The neutral $\mathrm{V_{P}}$ defect (site 2 of 4) in GaAl$_{5}$P$_{6}$ [R3] (48-atom cell, from the pure elements) was studied in DFT (LDA) (remark: doubtful: it includes the strain energy of another functional's geometry), where its E$_{f}$ equals 4.6 eV. Fe$_{3}$Ir [Pmmn] was studied in MS-PBEl (remark: doubtful), where its net spin moment equals 0.4 μB/atom. Within DFT-PBEsol, the Tl$_{5}$BiSe$_{4}$ (010) surface [C2/m] (4.3 Å film) is found to have an ionization potential of 4.3 eV. the Pb$_{4}$SnTe$_{5}$ (100) surface [I4/mmm] (9.1 Å film) was studied in DFT-HSE06, where its mean nearest-neighbour distance equals 3.037 angstrom, its slab thickness d between the centres of the outermost atoms equals 7.214 angstrom and its shortest interatomic distance d$_{min}$ equals 2.992 angstrom. Within revM06, the neutral $\mathrm{V_{O}}$ defect (4-fold site) in In$_{6}$ReO$_{12}$ [R$\bar{3}$] (38-atom cell) is found to have a calculated occupied-unoccupied gap of 3.113 eV, a total spin moment per cell of 2 μ_B and a largest on-site spin moment of 0.949 μ_B. The $\mathrm{Ge_{Sn}}$ defect in a sheet of SnPtO$_{4}$ (25% Ge) was studied in DFT-r2SCAN, where its electron affinity χ equals 5.3 eV. Within HISS, a 2D slab of WMoS$_{2}$Te$_{2}$ [P2/m] (3 layers) (remark: doubtful) is found to have an electron affinity χ of 3.3 eV. A neutral Ru vacancy in Li2MgRuO4 [P2/m] (32-atom cell, from the pure elements) was studied in MACE-MPA-0 (machine-learned potential), where its E$_{f}$ equals 2.9 eV. Within BLYP, Mg$_{3}$TiRh$_{4}$ [R$\bar{3}$m] is found to have an average DOS within approximately ±0.4 eV of the Fermi level of 0.400 states/eV per atom. The (10-11) surface of GaGeSb [R-3m] (14.5 Å film) was studied in SevenNet-l3i5 (machine-learned potential), where its specific surface energy equals 0.4 J m⁻². A slab model of the (110) surface of MgZrZn$_{2}$ (about 12 Å thick, with Li for the outermost Mg) was studied in DFT-PBEsol, where its vacuum work function equals 4.2 eV. Within PET-MAD-S 1.6 (machine-learned potential), elpasolite-type Cs$_{2}$NaAlF$_{6}$ is found to have a formation energy per atom of -3.4 eV atom⁻¹. Lu substituting for Sc in Mg2Sc3Pd3 [P63/mcm] (1 in 12) was studied in SCAN+rVV10, where its average DOS within approximately ±0.4 eV of the Fermi level equals 0.710 states/eV per atom. A 2D slab of Hf$_{3}$TiS$_{2}$Se$_{6}$ [C2] (1 layer) was studied in rev-vdW-DF2, where its electron affinity χ equals 5.4 eV. A neutral La vacancy in La2Au3AgAl4 [P-4m2] (30-atom cell, from the pure elements) was studied in r2SCAN+SOC (remark: doubtful: it includes the strain energy of another functional's geometry), where its E$_{f}$ equals 4.2 eV. Within PBEsol+DMFT, the $\mathrm{Fe_{Al}}$ defect (site 2 of 5) in TiAl$_{3}$ [I4/mmm] (4.17% Fe) is found to have a largest persistent d-electron local moment in the paramagnet of 1.305 μ_B and a max. instantaneous d moment of 2.115 μ_B.